DFT results

adsorbed H atom on C6H6-precovered Mo(110), C6H6 precoverage 1.7 × 10¹⁴ cm⁻², 1.75 nm² of surface per periodic cell / r2SCAN+rVV10//rev-vdW-DF2 (remark: the same calculation in rev-vdW-DF2 missed its lab check on clean surfaces; the clean surface's cell may differ in width) / change in adsorption energy from the clean surface (positive if weaker) -0.01 eV
NH3 adsorbed on Ru(0001) precovered with 1.3 dmpd per nm², 1.59 nm² cell, dmpd: 2,4-dimethylpentadienyl / RPBE//rev-vdW-DF2 (remark: the same calculation in rev-vdW-DF2 missed its lab check on clean surfaces; the clean surface's cell may differ in width) / change in adsorption energy from the clean surface (positive if weaker) 0.35 eV
SiH3 on Ni/Si-terminated NiSi(111) with preadsorbed Cp (1.9 nm⁻²), 1.54 nm² of surface per periodic cell / r2SCAN+rVV10//rev-vdW-DF2 (remark: the same calculation in rev-vdW-DF2 missed its lab check on clean surfaces; the clean surface's cell may differ in width) / change in adsorption energy from the clean surface (positive if weaker) 0.00 eV
HI* on Al/Ni-terminated NiAl(110) precovered with 10.7 O*/nm², 0.94 nm² of surface per periodic cell / optB88-vdW//rev-vdW-DF2 (remark: the same calculation in rev-vdW-DF2 missed its lab check on clean surfaces; the surface itself rearranges; an adsorbed state may be short-lived; it binds differently on the clean surface) / change in adsorption energy from the clean surface (positive if weaker) 0.09 eV
SiCl2SiCl3 adsorbed on Si-terminated CoSi2(111) precovered with 2.0 Co(Cp) per nm², 1.49 nm² cell / rev-vdW-DF2 (remark: this method missed its lab check on clean surfaces; the clean surface's cell may differ in width) / change in adsorption energy from the clean surface (positive if weaker) -0.36 eV
Co(tmeda)Cl2 adsorbed on Co/Si-terminated CoSi(100) precovered with 16.6 Si per nm², 1.56 nm² cell, tmeda: tetramethylethylenediamine / r2SCAN+rVV10//rev-vdW-DF2 (remark: the same calculation in rev-vdW-DF2 missed its lab check on clean surfaces; the surface itself rearranges; the layer rearranges into a lower form than its reference; an adsorbed state may be short-lived; the energy of spin polarization is rev-vdW-DF2's; the slab's lower magnetic state isn't used; it binds differently on the clean surface) / change in adsorption energy from the clean surface (positive if weaker) 1.01 eV
IrF6 on Zn-precovered Ir(111) (15.5 Zn/nm²), 1.03 nm² of surface per periodic cell / rev-vdW-DF2 (remark: this method missed its lab check on clean surfaces; it binds differently on the clean surface) / change in adsorption energy from the clean surface (positive if weaker) -1.27 eV
SiCl3 on Si-terminated tetragonal MoSi2(112) with 16.9 preadsorbed F atoms per nm², 1.24 nm² of surface per periodic cell / r2SCAN+rVV10//rev-vdW-DF2 (remark: the same calculation in rev-vdW-DF2 missed its lab check on clean surfaces; the surface itself rearranges; the layer rearranges into a higher form than its reference, and a lower one may exist; an adsorbed state may be short-lived; may include a further rebuilding of the surface) / change in adsorption energy from the clean surface (positive if weaker) 1.92 eV
adsorbed atomic C on Al/Sc-terminated, (111)-oriented Al3Sc predosed with N to a coverage of 14.6 × 10¹⁴ atoms/cm², 1.16 nm² of surface per periodic cell / optB88-vdW//rev-vdW-DF2 (remark: the same calculation in rev-vdW-DF2 missed its lab check on clean surfaces; the surface itself rearranges; the layer rearranges into a higher form than its reference, and a lower one may exist; an adsorbed atom has sunk below the surface; the layer has a lower arrangement that the search missed; may include a further rebuilding of the surface) / change in adsorption energy from the clean surface (positive if weaker) -0.75 eV
atomic H on H-precovered Rh(111) (12.7 H/nm²), 1.57 nm² of surface per periodic cell / RPBE//rev-vdW-DF2 (remark: the same calculation in rev-vdW-DF2 missed its lab check on clean surfaces; the clean surface's cell may differ in width) / change in adsorption energy from the clean surface (positive if weaker) 0.06 eV
AlH(CH3) adsorbed on Al-terminated θ-CuAl2(001) precovered with 2.2 hfac per nm², 1.83 nm² cell, hfac: hexafluoroacetylacetonate / optB88-vdW//rev-vdW-DF2 (remark: the same calculation in rev-vdW-DF2 missed its lab check on clean surfaces; the layer rearranges into a lower form than its reference; the search may have missed a lower arrangement of the layer; the clean surface's cell may differ in width) / change in adsorption energy from the clean surface (positive if weaker) -0.26 eV
atomic H adsorbed on Ni-terminated δ-Ni2Si(100) (axes b < a < c) precovered with 1.9 (EtCp) per nm², 1.57 nm² cell / r2SCAN+rVV10//rev-vdW-DF2 (remark: the same calculation in rev-vdW-DF2 missed its lab check on clean surfaces; the clean surface's cell may differ in width) / change in adsorption energy from the clean surface (positive if weaker) 0.16 eV
AlCl3 adsorbed on Al-terminated RuAl(100) precovered with 3.1 (Cp) per nm², 1.61 nm² of surface per periodic cell / RPBE//rev-vdW-DF2 (remark: the same calculation in rev-vdW-DF2 missed its lab check on clean surfaces; an adsorbed state may be short-lived; the clean surface's cell may differ in width; it binds differently on the clean surface) / change in adsorption energy from the clean surface (positive if weaker) 1.20 eV
Si3H8 adsorbed on a silicon-terminated TaSi2(10-12) slab precovered with 6.5 iodine atoms per nm², 1.53 nm² of surface per periodic cell / r2SCAN+rVV10//rev-vdW-DF2 (remark: the same calculation in rev-vdW-DF2 missed its lab check on clean surfaces; the surface itself rearranges; an adsorbed state may be short-lived; it may split as it lands; the search may have missed a lower arrangement of the layer; it binds differently on the clean surface) / change in adsorption energy from the clean surface (positive if weaker) 0.72 eV